Compound & Space group & Functional & Remark & Result \\
\hline
LaMg3Zn & P2_1/m, No. 11 & r²SCAN & - & absorption of a small sphere in water (400 to 700 nm) 17 μm²/μm³; absorption of a small sphere in water (700 to 1350 nm) 4.0 μm²/μm³ \\
Ti2Ni3In2 & R-3m, No. 166 & r²SCAN & metallic, and in good metals electrons carry most of the heat & bulk over shear modulus 2.27; longitudinal sound speed 5.08 km/s; transverse sound speed 2.68 km/s; mean sound speed 2.99 km/s; Debye temperature 356 K; minimum lattice thermal conductivity 0.93 W/(m K) \\
Ca2PdGe & P2_1/m, No. 11 & r²SCAN & - & energy of formation -0.73 eV per atom \\
CaMgAu2Zn2 & P-3m1 & r²SCAN & - & states at the Fermi level 0.37 per eV per atom \\